First-principles data

At the RPBE//rev-vdW-DF2 level, Ni(CO)4_ad on the NiAl(110) facet terminated by both Al and Ni and already bearing CH3 at a surface density of 3.2 nm⁻² (lateral cell area: 0.94 nm²) (remark: the same calculation in rev-vdW-DF2 missed its lab check on clean surfaces; it may split as it lands; it binds differently on the clean surface) shows a ΔΔE_ads vs. clean surface (positive = weaker binding) of -0.83 eV. According to hybrid DFT (HSE06), a vacancy of As next to a vacancy of Ga in zinc-blende GaAs (F-43m) (charge +1, spin 1/2, about Cs symmetry, nucleus: Ga with 4 As at 2.45 to 2.47 Å, 2.45 Å from the atom with the most spin) (remark: sensitive to the k-mesh; the isotropic part lacks core polarization) has a ⁶⁹Ga A-tensor eigenvalue of least magnitude of -47.4 MHz, an intermediate-magnitude principal value of the ⁶⁹Ga hyperfine tensor of -54.3 MHz and a ⁶⁹Ga A-tensor eigenvalue of largest magnitude of -58.1 MHz. According to ωB97M-V//r2SCAN+rVV10, the reaction [C2H3O2]* + Ru(dmbd)(CO)3 → [C2H3O2]Ru(dmbd)(CO)2* + CO (Ru(dmbd)(CO)3 = tricarbonyl(2,3-dimethylbutadiene)ruthenium) at a full inhibitor layer of acetic acid (bound by AcOH + NH2* → C2H3O2* + NH3; 4.3 per nm²) on amorphous Si3N4 with surface densities of 4.3 NH2 and 4.3 NH per nm² (slab cell with a surface area of 1.16 nm²) (remark: not checked against measurements; a spectator ligand has slipped on or left its metal; its edge-sharing tetrahedra may be unusually reactive; one patch of a glass that a learned potential made; the slab has a lower form) has an energy of the separated products relative to the separated reactants of 1.06 eV. According to r2SCAN-D4//ωB97X-D3(BJ), the gas-phase dissociative electron attachment e⁻ + InEt2Cl → InEt2 + Cl⁻ (remark: not checked against measurements) has a thermodynamic threshold (T = 0 K) of 0.74 eV. At the rev-vdW-DF2//r2SCAN+rVV10 level, the SiH4/amorphous SiO2 adsorption system, dried surface with strained, exposed silicon and 1.4 free OH per nm² (non-dissociative adsorption, θ = 0.69 nm⁻²) (remark: the same calculation in r2SCAN+rVV10 missed its lab check; one small patch, and a learned potential made the glass; the surface is metastable, as it has a lower form; at best metastable, as a reacted form is lower in r2SCAN+rVV10) shows a ΔE_ads (negative means binding) of -0.23 eV. According to r2SCAN+rVV10//rev-vdW-DF2, the reaction Mo(CH2CHCH2)Cp(CO)2(g) + 3 chd(g) → Mo(s) + 3 C6H6(g) + 8/3 CH3CHCH2(g) + 2 CO(g) (chd: 1,3-cyclohexadiene) (remark: this method missed its lab check, putting depositions too far uphill) has a ΔE_el for the reaction of 0.10 eV, a Gibbs free energy change at 200 °C for gaseous reactants and products each at 1 bar of -2.89 eV, a Gibbs free energy change at 300 °C for gaseous reactants and products each at 1 bar of -3.46 eV and a Gibbs free energy change at 400 °C for gaseous reactants and products each at 1 bar of -4.03 eV. At the ωB97M-V//ωB97X-D3(BJ) level, the gas-phase dissociation In(PH3)⁻ → In⁻ + PH3 (remark: not checked against measurements; an atom's spin-orbit lowering may be too small) shows a fragmentation energy at 0 K of 0.06 eV. At the r2SCAN on HSE06 geometries level, interstitial H next to interstitial O in monoclinic ZrO2 (P21/c) (charge 0, spin 1/2, about C1 symmetry, nucleus: Zr with 8 O at 2.06 to 2.31 Å, 2.2 Å from the atom with the most spin) (remark: this charge is never the stable one; the isotropic part is numerically unsure by about 3 MHz; the isotropic part lacks core polarization; in a test radical the isotropic part was over 25% off the all-electron value) shows an isotropic component of the ⁹¹Zr hyperfine tensor of 12.9 MHz. At the ωB97M-V//ωB97X-D3(BJ) level, the gas-phase silylation SiHCl3 + SiHCl3 → Si2Cl6 + H2 (remark: not checked against measurements) shows a singlet TS enthalpy relative to isolated reactants (T = 298 K) of 298.0 kJ mol⁻¹. According to r2SCAN+rVV10, SiMe4 adsorbed on chlorinated monoclinic HfO2(-111), with 2.3 terminal Cl and 6.9 bridging Cl per nm² (non-dissociative adsorption, θ = 0.76 nm⁻²) has a net QTAIM charge of the adsorbate of 0.01 e and a ΔE_vac on adsorption of -0.07 eV. According to ωB97X-D3(BJ), gaseous Hacnac⁻ (doublet, anion of: 4-methylamino-3-penten-2-one) (remark: more diffuse functions might bind the anion more; the ion is at best metastable) has a Hirshfeld ρ_s(CH group) of 0.00 and a net Hirshfeld spin population at the O site of 0.17. At the DFT (PBEsol) level, P42/nmc tetragonal ZrO2, Y on 12.5% of cation sites, compensating O vacancies on 3.12% of O sites (polar-phase (001) in-plane lattice, ε_∥ = +2%, this phase in its lowest-energy epitaxial orientation, single quasirandom Zr28Y4O62 supercell) (remark: the same calculation in r2SCAN+rVV10 missed its lab check; the tetragonal cell is distorted, and is tetragonal only on average) shows a one third of the trace of the static dielectric tensor at fixed strain of 31.9, a clamped out-of-plane static dielectric constant with the c axis lying in the film plane of 35.4, a smallest principal static relative permittivity, strain-clamped of 23.2, an intermediate principal clamped static permittivity ε^S of 34.9 and a largest eigenvalue of the static dielectric tensor at fixed strain of 37.6. According to RPBE + transition-state theory with a kT/h prefactor, near-interface V_O for SiO2 on the polar c-plane faces of 4H-SiC (3.1 Å into the amorphous SiO2 from interface 1, the Si face, (0001), of 4H-SiC against SiO2, total charge 0, reaction: Si-Si + H2 → Si-H + H-Si) (remark: one path at one site in one model; not checked against measurements) has a base-10 logarithm of the zero-point-corrected forward rate in s⁻¹ at 125 °C of -5.7, a base-10 logarithm of the zero-point-corrected forward rate in s⁻¹ at 400 °C of 2.1, a decadic logarithm of the ZPVE-corrected rate constant of the reverse reaction in s⁻¹ at 125 °C of -14.7 and a decadic logarithm of the ZPVE-corrected rate constant of the reverse reaction in s⁻¹ at 400 °C of -3.2. At the PBE0-D3(BJ) level, gaseous WCl(NMe2)5 shows a d(W-Cl), centre to ligand of 2.477 Å, a d_min(W-N), central atom to ligand of 1.969 Å, a longest tungsten-nitrogen distance from centre to ligand of 2.006 Å, a q_IAO of the central W of 1.58 e and a Bader charge of the central W atom of 2.71 e. According to ωB97M-V//ωB97X-D3(BJ), cleavage of the Pt(CO)2–PF3 bond in gas-phase Pt(CO)2(PF3) (remark: not checked against measurements) has a ΔE_diss(0 K) of 1.05 eV. According to r2SCAN+rVV10, an unsupported 6-cation-layer (001) slab cleaved from ferroelectric o-HfO2 (Pca21) (polar axis c, 1×2 cell, with 2 × (OH⁻ added on the positive face and H⁺ added on the negative face), doped with 1 Y for Hf and 1 interstitial H per 52 Å² cell, dopants in the outermost cation layer at the polarization's positive face) (remark: not checked against measurements; sensitive to the arrangement of H; the k-mesh can miss a band edge) has an ionization potential of the positively poled surface of 6.29 eV, an IE of the P⁻ face of 5.77 eV, a P+ surface electron affinity of 2.17 eV, an E_ea (negatively polarised face) of 1.65 eV and a calculated band gap (counting any surface states) of 4.13 eV.